According to DFT-PBEsol, trigonal AlZn2Ir3 (space group P-3m1, No. 164) has a total magnetic moment per atom of 0.0 μB per atom.

At the AMSET without the carriers' screening of phonons (r2SCAN's bands fitted to HSE06's, with spin-orbit coupling) level, rhombohedral ScSiSe3 (space group R-3, No. 148) (temperature: 300, bands: hse06, carriers: electrons, doping: 19) shows a Seebeck coefficient calculated with AMSET at 300 K and an electron concentration of 10¹⁹ cm⁻³ of -397 μV/K, an n-type PF_max at 300 K calculated with AMSET of 11.0 μW/(cm K²), an AMSET power factor at 300 K and optimal electron doping along the most favourable axis of 16.4 μW/(cm K²), an AMSET peak σS² along the most favourable axis divided by σS² along the least favourable axis at equal n-type doping and 300 K of 325.3 and a ZT at optimal n-type doping (T = 300 K, assumed κ_L) of 0.29.

According to DFT-r2SCAN, monoclinic Zn2Ag2GeSiTe6 (space group P21, No. 4) has an atomic volume of 31 Å3/atom.

At the DFT-r2SCAN level, B20 RuSi shows a maximum directional lattice thermal conductivity at 300 K from the Boltzmann transport equation with r2SCAN of 16.02 W/(m·K).

According to Boltzmann equation in PET-MAD, on a structure that the potential relaxed and DFT didn't, MgGeTeO6 (space group P42nm) (temperature: 300) has a direction-averaged lattice thermal conductivity at 300 K from the phonon BTE with a machine-learning interatomic potential of 24.04 W/(m·K), a lattice contribution to the thermal conductivity at 300 K, maximum over all directions (Boltzmann transport, machine-learnt potential) of 27.66 W/(m·K), a MLIP-BTE phonon thermal conductivity at 300 K, minimised over all directions of 22.23 W/(m·K), a κ_L,max/κ_L,min at 300 K (MLIP, BTE) of 1.24, a directionally averaged lattice thermal conductivity κ_L of the isotopically pure crystal at 300 K from the phonon BTE with an ML potential of 24.84 W/(m·K) and a mean relative phonon linewidth at 300 K (BTE, machine-learning potential) of 0.84 %.

According to r2SCAN+rVV10, hexagonal SnNaP(10-13) surface (space group P63mc, No. 186) (remark: may be polar) has a specific surface energy of 0.8 J/m².

At the DFT-PBEsol level, tetragonal NbTaGeSi3 (space group P4mm, No. 99) shows a total magnetic moment per atom of 0.0 μB per atom.

At the DFT-r2SCAN level, CdSn12Te10S3 (space group R3) shows a shear modulus μ of 15 GPa and an E-modulus of 37 GPa.

At the DFT-PBEsol level, rhombohedral In2Sr2Ba3Se6 (space group R-3m, No. 166) (carriers: holes, per-atom: 0.05) shows a superconducting T_c at 0.05 holes/atom of 4.7 K, a superconducting critical temperature T_c at a hole doping of 0.05 per atom (anisotropic theory) of 4.6 K, a λ_ep (hole-doped, 0.05 h⁺/atom) of 1.13 and an electron-phonon-coupling-weighted log-average phonon energy at a hole concentration of 0.05 per atom of 4.8 meV.

According to DFT-r2SCAN, tetragonal Ag2SrGeS4 (space group I-42m, No. 121) has an atomic volume of 23 Å3/atom.

According to isotropic Eliashberg theory in r2SCAN, cubic Ag (space group Fm-3m, No. 225) has a T_c (iso. Eliashberg, r2SCAN, incl. any SOC correction) of 0.0 K.

At the DFT-r2SCAN level, orthorhombic Sc4S3 (space group Cmmm, No. 65) shows a London magnetic penetration depth of the defect-free crystal (r2SCAN plus any SOC correction) of 79 nm, a clean-limit coherence length (r2SCAN, with any SOC correction) of 2585 nm, a r2SCAN λ⟨ω²⟩ with spin-orbit correction where applied of 220 meV² and an electron-phonon-coupling-weighted log-average phonon energy of 20.9 meV.

According to DFT-r2SCAN, tetragonal Al4GaSb4As (space group I-4, No. 82) has a shear modulus μ of 35 GPa and an E-modulus of 88 GPa.

According to DFT-HSE06, CuBe2AlS4 (space group I-4) has a theoretical minimum direct energy gap of 3.45 eV.

At the DFT-HSE06 level, orthorhombic PdTl2Se2 (space group Pbam, No. 55) shows a theoretical band gap of 0.3 eV.

According to DFT-r2SCAN, cubic InTi3O(1 0 0) surface (space group Pm-3m, No. 221) has a specific surface energy of 1.5 J/m².